Computed values

formula	space group	system	method	remark	result	observed
ordered Mg0.4Zn0.6S0.8Se0.2	Imm2, no. 44	-	HSE06 hybrid DFT	-	theoretical VBM–CBM gap 3.37 eV	-
Cs2H2FCl3	Fmm2, no. 42	-	PET-MAD-S 1.6+D3(BJ) (machine-learned potential)	without LO-TO splitting	highest phonon wavenumber at q = 0 (without LO–TO splitting) 2739 cm-1	-
AlCuNiZr	F-43m, no. 216	-	EAM (force field)	without LO-TO splitting	highest phonon wavenumber at q = 0 (without LO–TO splitting) 240 cm-1	-
AlTi2ZrB	P4/mmm, no. 123	-	MS-B86bl	-	atomic volume 17.0 Å^3/atom	-
SnNiIn	P4/nmm, no. 129	-	MACE-MPA-0 (machine-learned potential)	-	elastic stiffness c44 15.58 GPa; Poisson's ratio (Voigt–Reuss–Hill average) 0.346; vL (polycrystal) 3.565 km s⁻¹; polycrystalline transverse sound velocity 1.729 km s⁻¹; Debye temperature from elastic constants 212.4 K	-
Tl2ZnSiP4	I-42m, no. 121	-	r²SCAN+SOC	-	theoretical smallest direct gap 0.837 eV	-
Mg2Rh4AlSi	P4/mmm	-	r2SCAN meta-GGA	-	density of states N(E) averaged over approximately EF ± 0.2 eV 0.171 states/eV per atom	-
FeSr2O2Cl2	I4/mmm, no. 139	-	optB86b-vdW	doubtful: it includes the strain energy of another functional's geometry	formation energy from the elements -2.39 eV atom⁻¹	-
NaAg5Po2F2	I4/mmm	-	PBEsol+SOC	-	theoretical VBM–CBM gap 0.00 eV	-
HgK2Se	Fm-3m, no. 225	-	GW (G0W0@HSE06)	-	theoretical smallest direct gap 2.740 eV	-
Ga2AlP2As	P3m1	+3.6% biaxial strain in the (0001) plane, other dimensions held	PET-MAD-S 1.6 (machine-learned potential)	-	E_strained − E_unstrained 29.41 meV per atom; average of the two in-plane principal stresses (tension taken as positive) 5.751 GPa	-
ZnPdSr	P-6m2, no. 187	-	DFT (PBEsol)	-	density of states N(E) averaged over approximately EF ± 0.2 eV 0.424 states/eV per atom; average band velocity magnitude at EF 6.674 10⁵ m/s; G_VRH 21.23 GPa; aggregate Young's modulus Y (VRH) 56.48 GPa; elastic stiffness c11 101.5 GPa; elastic stiffness c12 64.99 GPa	-
zincblende beryllium monosulfide	-	-1% biaxial strain in the (111) plane	DD-RSH-CAM	-	theoretical VBM–CBM gap 4.54 eV	unstrained BeS (F-43m): band gap = 5.5 eV
Rb2YScSeS3	Pm	-	HSE06 hybrid DFT	-	atomic volume 26.7 Å^3/atom	-
Ti2ZrS2Se4	C2, no. 5	-	rVV10	-	atomic volume 22.8 Å^3/atom	-
NbNaS2	P-6m2, no. 187	-	r2SCAN meta-GGA	-	D_calc 4.173 g/cc; average distance from each atom to its closest neighbor 2.583 Å; a-axis length 3.405 Å; lattice constant c 7.133 Å; mean bond length between the Na site and its 14 nearest neighbours 3.174 Å	-
AlLiCs2Cl6	P-3m1, no. 164	-	r2SCAN meta-GGA	-	formation energy from the elements -2.13 eV atom⁻¹	-
HfTa2VC3	R3m	-	DFT-LDA	doubtful: it includes the strain energy of another functional's geometry	formation energy from the elements -0.62 eV atom⁻¹	-
ordered CdS0.25Se0.25Te0.5	R3m, no. 160	+0.5% biaxial strain in the (0001) plane	DFT-LDA	doubtful: the gap is so narrow that the bands may be crossed or inverted	theoretical smallest direct gap 0.082 eV	-
CaMgO2	R-3m, no. 166	-2.4% biaxial strain in the (0001) plane, other dimensions held	HSE06+BSE	-	binding energy Eb of the lowest-energy direct exciton 0.513 eV; first bright exciton energy EX 6.001 eV; index of refraction at 589 nm (excitons included) 1.952	-
Cd2Ba	P6/mmm, no. 191	-	r2SCAN meta-GGA	doubtful: it relaxed to a cell whose proportions differ from the given one's by over 8%; without LO-TO splitting	highest phonon wavenumber at q = 0 (without LO–TO splitting) 109 cm-1	-
ordered ZrSSe0.5Te0.5	P3m1, no. 156	+1.5% biaxial strain in the (0001) plane, other dimensions held	r2SCAN meta-GGA	-	density of states N(E) averaged over approximately EF ± 0.2 eV 0.224 states/eV per atom	-
Na6S2Se	I4/mmm, no. 139	-	DFT (PBEsol)	doubtful	harmonic average of the effective mass of holes over crystal directions 0.948 m_0	-
zincblende cadmium monoxide	-	-	r2SCAN meta-GGA	-	largest normal-mode wavenumber at the simulation cell's Brillouin-zone center 469.3 cm-1	-